DFT results

compound, symmetry, theory, result
LiEuB3S6, Cc, DFT (r2SCAN), Li-site V_zz 0.054 ×10²¹ V/m²; η_Q(Li) 0.75; Li NQCC (absolute value) 0.052 MHz; frequency of the uppermost Li NQR line 0.028 MHz; Eu-site V_zz -5.64 ×10²¹ V/m²; η_Q(Eu) 0.87
MnNbS5, P21/m, r2SCAN+rVV10, d ln M/d ln V 0.19; bulk modulus 29.5 GPa